Task: estimate the r²SCAN-D4//ωB97X-D3(BJ) result for the metathesis reaction HfF$_{4}$ + SiH$_{2}$Cl$_{2}$ → HfHF$_{3}$ + SiHCl$_{2}$F in the gas phase (remark: not checked against measurements).
Answer: enthalpy of the singlet transition state for step 1 of 2 relative to the separated reactants at 298 K 59.7 kJ mol⁻¹

Task: estimate the PW6B95-D3(BJ)//ωB97X-D3(BJ) result for the metathesis reaction SiF$_{4}$ + AlH(CH$_{3}$)$_{2}$ → SiHF$_{3}$ + Al(CH$_{3}$)$_{2}$F in the gas phase (remark: not checked against measurements).
Answer: enthalpy of the singlet transition state for step 2 of 2 relative to the separated reactants at 298 K -27.9 kJ mol⁻¹

Q: What does PW6B95-D3(BJ)//ωB97X-D3(BJ) give for the gas-phase oxidative addition Ir(EtCp) + CH4 → IrH(EtCp)(CH3) (remark: the same calculation in ωB97M-V missed its lab check on activation energies; strong spin-orbit coupling is left out)?
A: The enthalpy of the singlet transition state for step 2 of 2 relative to the separated reactants at 298 K is -52.7 kJ mol⁻¹.

Task: estimate the ωB97M-V//ωB97X-D3(BJ) result for the oxidative addition reaction PtCl2(CO) + H2 → PtH2Cl2(CO) in the gas phase (remark: this method missed its lab check on activation energies).
Answer: enthalpy of the singlet transition state for step 2 of 2 relative to the separated reactants at 298 K -14.3 kJ mol⁻¹

Q: What does PW6B95-D3(BJ)//ωB97X-D3(BJ) give for the metathesis reaction MoO$_{2}$F$_{2}$ + AlH(CH$_{3}$)$_{2}$ → MoH(O)$_{2}$F + Al(CH$_{3}$)$_{2}$F in the gas phase (remark: not checked against measurements)?
A: The enthalpy of the singlet transition state for step 2 of 2 relative to the separated reactants at 298 K is -118.0 kJ mol⁻¹.

Task: estimate the PBE0-D3(BJ)//ωB97X-D3(BJ) result for the gas-phase ligand exchange MoHCp(CO)3 + AlH3 → MoH2(CO)3 + AlH2Cp (remark: not checked against measurements).
Answer: enthalpy of the singlet transition state for step 1 of 2 relative to the separated reactants at 298 K 60.9 kJ mol⁻¹

Q: What does r²SCAN-D4//ωB97X-D3(BJ) give for the gas-phase ligand exchange RhCl(PF3)2 + SiH2Cl2 → RhH(PF3)2 + SiHCl3 (remark: not checked against measurements)?
A: The enthalpy of the singlet transition state for step 1 of 2 relative to the separated reactants at 298 K is -59.8 kJ mol⁻¹.

Q: What does PW6B95-D3(BJ)//ωB97X-D3(BJ) give for the metathesis reaction IrF$_{6}$ + Zn(C$_{2}$H$_{5}$)$_{2}$ → Ir(C$_{2}$H$_{5}$)F$_{5}$ + Zn(C$_{2}$H$_{5}$)F in the gas phase (remark: not checked against measurements; one step's saddle wasn't found in DFT; strong spin-orbit coupling is left out)?
A: The transition-state enthalpy at 298 K (relative to the separated reactants, quartet path, step 2 of 2) is -131.1 kJ/mol.

Q: What does PW6B95-D3(BJ)//ωB97X-D3(BJ) give for the gas-phase reaction SiCl(CH3)3 + Si(OCH3)(OSiH3)3 → Si(CH3)3(OSi(OSiH3)3) + CH3Cl (second reactant: a molecular model of a methoxy group; surface modeled: silica) (remark: not checked against measurements; one step's saddle wasn't found in DFT)?
A: The enthalpy of the singlet transition state for step 2 of 2 relative to the separated reactants at 298 K is 212.8 kJ mol⁻¹.

Q: What does PW6B95-D3(BJ)//ωB97X-D3(BJ) give for the reaction PtCl2(CO)2(g) + Si2H6(g) → Pt(SiH3)Cl(CO)2(g) + SiH3Cl(g) (remark: not checked against measurements; a run didn't converge; a far lower saddle may exist)?
A: The enthalpy of the singlet transition state for step 1 of 2 relative to the separated reactants at 298 K is 104.9 kJ mol⁻¹.

Q: What does r²SCAN-D4//ωB97X-D3(BJ) give for the exchange reaction RuCl2(CO)3(g) + AlH3(g) → RuHCl(CO)3(g) + AlH2Cl(g) (remark: not checked against measurements)?
A: The enthalpy of the singlet transition state for step 2 of 2 relative to the separated reactants at 298 K is -227.0 kJ mol⁻¹.

Task: estimate the CCSD(T)//ωB97X-D3(BJ) (ωB97X-V for some structures) result for the gas-phase ligand exchange WOCl4 + AlH3 → WH(O)Cl3 + AlH2Cl (remark: not checked against measurements; its basis overbinds saddles with such heavy atoms, so the barrier is probably too low).
Answer: enthalpy of the singlet transition state for step 2 of 2 relative to the separated reactants at 298 K -83.9 kJ mol⁻¹